DFT results

Calculations on a neutral calcium-site vacancy (site 2 of 2) in tetragonal Ca3LaSi8 (P-4m2) (24-atom cell, from the pure elements) with r2SCAN yield a formation energy of 3.15 eV. Calculations on a neutral mercury-on-cadmium antisite defect (site 4 of 5) in trigonal Cd5HgS6 (P3m1) (36-atom cell, from the pure elements) with PBEsol yield a formation energy of 0.92 eV. Calculations on a neutral tellurium-site vacancy (next to 3 Ge and 3 Te) in rhombohedral GeSb2Te4 (R-3m) (28-atom cell, from the pure elements) with PET-OMAD-S (machine-learned potential) yield a formation energy of 0.77 eV. With LDA, we obtain for a neutral sulfur-site vacancy (next to 2 Sn) in tetragonal SnSiS4 (P-4m2) (24-atom cell, from the pure elements) a formation energy of 0.95 eV. Calculations on a neutral germanium-site vacancy (site 4 of 7) in rhombohedral Ge7Si (R3m) (32-atom cell, Ge-rich) with optB88-vdW (remark: doubtful: it includes the strain energy of another functional's geometry) yield a formation energy of 1.57 eV. With r²SCAN+D3(BJ)-ATM, we obtain for a neutral In-on-Ga antisite (site 2 of 3) in Cu4InGa3O8 (P2/m) (32-atom cell, from the pure elements) a formation energy of 1.30 eV. With r²SCAN+D3(BJ), we obtain for a neutral hydrogen interstitial in cubic Li3Ag (Fm-3m) (32-atom cell, Ag-rich) (remark: doubtful: it includes the strain energy of another functional's geometry) a formation energy of -0.31 eV. With PBEsol+D3, we obtain for a neutral lithium-site vacancy in orthorhombic LiAg3O2 (Ibam) (24-atom cell, from the pure elements) (remark: doubtful: it includes the strain energy of another functional's geometry) a formation energy of 4.03 eV. Calculations on a neutral W vacancy in K2WO4 (C2/m) (28-atom cell, from the pure elements) with PBE (remark: doubtful: it includes the strain energy of another functional's geometry) yield a formation energy of 16.10 eV. With PBEsol, we obtain for a neutral aluminum-on-titanium antisite defect in rhombohedral Ti2Al5 (R-3m) (28-atom cell, Ti-rich) a formation energy of -0.56 eV. With PW91, we obtain for a neutral germanium-site vacancy in a sheet of GeBi2Te4 (under +1% of biaxial strain in its plane, 28-atom cell, from the pure elements) (remark: doubtful: it includes the strain energy of another functional's geometry) a formation energy of 1.40 eV. With r2SCAN, we obtain for a neutral germanium-on-silicon antisite defect in tetragonal SnSi2Ge3 (I-4m2) (30-atom cell, from the pure elements) (remark: doubtful: it includes the strain energy of another functional's geometry) a formation energy of -0.07 eV. Calculations on a neutral calcium-site vacancy (3-fold site) in orthorhombic Ca2Si (24-atom cell, Ca-rich) with r²SCAN+D3(BJ) (remark: doubtful: it includes the strain energy of another functional's geometry) yield a formation energy of 3.09 eV. Calculations on a neutral In vacancy (site 2 of 2) in Sc4In3N7 (C2/m) (42-atom cell, from the pure elements) with PET-OMat-S (machine-learned potential) yield a formation energy of 3.46 eV. With PET-OMat-S (machine-learned potential), we obtain for a neutral nitrogen-site vacancy (next to 2 Al and 2 Ga) in orthorhombic Ga2AlN3 (Imm2) (30-atom cell, from the pure elements) a formation energy of 3.55 eV. With AM05, we obtain for a neutral titanium-site vacancy in tetragonal Ti2Cd (I4/mmm) (27-atom cell, Ti-rich) (remark: doubtful: it includes the strain energy of another functional's geometry) a formation energy of 3.18 eV. With PBEsol, we obtain for a neutral oxygen-site vacancy (site 2 of 2) in rhombohedral Sc2GaAlO6 (R3) (40-atom cell, from the pure elements) a formation energy of 5.47 eV. Calculations on a neutral boron-site vacancy (site 2 of 2) in orthorhombic LiB4Ge (Pmmm) (24-atom cell, from the pure elements) with PET-MAD-S 1.6 (machine-learned potential) yield a formation energy of 1.53 eV. Calculations on a neutral Mo vacancy in NbMoC2 (Pmm2) (32-atom cell, from the pure elements) with PBEsol yield a formation energy of 5.34 eV. With MACE-MPA-0 (machine-learned potential), we obtain for a neutral N vacancy (site 7 of 8) in InGa7N8 (P3m1) (48-atom cell, from the pure elements) a formation energy of 3.38 eV. With PBE, we obtain for a neutral gallium-site vacancy (next to 8 Ga, 3 Nb and 1 V) in monoclinic NbVGa6 (C2/m) (24-atom cell, from the pure elements) (remark: doubtful: it includes the strain energy of another functional's geometry) a formation energy of 1.00 eV. With PET-OMat-S (machine-learned potential), we obtain for a neutral Mg vacancy in Mg4AlNbO8 (I-4) (28-atom cell, from the pure elements) a formation energy of 7.77 eV. With PBE, we obtain for a neutral Ni-on-Si antisite in NiSi2 (Fm-3m) (24-atom cell, Ni-rich) a formation energy of -0.80 eV. With PET-OMAD-S (machine-learned potential), we obtain for a neutral S vacancy (site 1 of 3) in Zr2S3Te (P3m1) (24-atom cell, from the pure elements) (remark: doubtful: it includes the strain energy of another functional's geometry) a formation energy of 3.75 eV. Calculations on a neutral Mo vacancy in MoWO6 (P4mm) (32-atom cell, from the pure elements) with PBEsol yield a formation energy of 15.57 eV. Calculations on a neutral antimony-on-arsenic antisite defect in tetragonal Al2AsSb (P-4m2) (32-atom cell, from the pure elements) with PET-OMat-S (machine-learned potential) yield a formation energy of 0.65 eV. Calculations on a neutral titanium-site vacancy in trigonal TiSeTe (P-3m1) (under +1% of biaxial strain in the (0001) plane (on the ordered crystal's own axes), 24-atom cell, from the pure elements) with PBE+D3(BJ) yield a formation energy of 3.56 eV. With MACE-MPA-0 (machine-learned potential), we obtain for a neutral Ti interstitial in Y3Ti3Al2C2 (P4mm) (30-atom cell, from the pure elements) a formation energy of 0.23 eV. Calculations on a neutral N vacancy (site 4 of 4) in Si2GeN4 (P21/m) (28-atom cell, from the pure elements) with WC (remark: doubtful: it includes the strain energy of another functional's geometry) yield a formation energy of 5.06 eV. Calculations on a neutral germanium-site vacancy (site 4 of 4) in monoclinic SnSi4CGe4 (Cm) (30-atom cell, from the pure elements) with PBEsol yield a formation energy of 1.66 eV. Calculations on the neutral tungsten self-interstitial in trigonal W2S3Te (P3m1) (24-atom cell, from the pure elements) with LDA (remark: doubtful: it includes the strain energy of another functional's geometry) yield a formation energy of 4.00 eV. Calculations on a neutral hydrogen interstitial in cubic ZrN (32-atom cell, Zr-rich) with PET-OMAD-S (machine-learned potential) yield a formation energy of 1.27 eV.